r²SCAN+rVV10 predicts that β-InSe (temp. 300 K) has a wavenumber below which vibrational modes carry 50% of the heat current of 39 1/cm and a wavenumber below which vibrational modes carry 90% of the heat current of 74 1/cm.

r²SCAN predicts that LiPr2(CN2)2F3 (space group C2/c) (at 300 K) has a wavenumber below which vibrational modes carry 50% of the heat current of 59 1/cm and a wavenumber below which vibrational modes carry 90% of the heat current of 129 1/cm.

r²SCAN+rVV10 predicts that Cd2Zn2TeSe3 (space group C2) (at 300 K) has a wavenumber below which vibrational modes carry 50% of the heat current of 28 1/cm and a wavenumber below which vibrational modes carry 90% of the heat current of 79 1/cm.

r²SCAN gives NbNiGa intermetallic (space group F-43m) (temp. 600 K) a wavenumber below which vibrational modes carry 50% of the heat current of 117 1/cm and a wavenumber below which vibrational modes carry 90% of the heat current of 205 1/cm.